With r²SCAN, we obtain for Sr4SnN4 (P-1) an EFG Vzz (Sn) of -4.57 ×10²¹ V/m² and a quadrupole asymmetry parameter for tin of 0.46.
Calculations on Y4RhSe3 (Cmmm) with r²SCAN yield an EFG Vzz (Rh) of -6.60 ×10²¹ V/m² and a quadrupole asymmetry parameter for rhodium of 0.06.
With r²SCAN, we obtain for ZrNbBi (I4/mmm) an EFG Vzz (Zr) of -6.26 ×10²¹ V/m², a quadrupole asymmetry parameter for zirconium of 0.00, a magnitude of the Zr quadrupole coupling constant of 26.7 MHz, a highest NQR transition frequency for Zr of 8.00 MHz, an EFG Vzz (Nb) of -11.7 ×10²¹ V/m² and a quadrupole asymmetry parameter for niobium of 0.05.
With r2SCAN+rVV10, we obtain for Tl3AcSb2Te6 (C2/m) an EFG Vzz (Ac) of 8.35 ×10²¹ V/m², a quadrupole asymmetry parameter for actinium of 0.59, an EFG Vzz (Sb) of -2.88 ×10²¹ V/m², a quadrupole asymmetry parameter for antimony of 0.42, a magnitude of the Sb quadrupole coupling constant of 37.8 MHz and a highest NQR transition frequency for Sb of 11.0 MHz.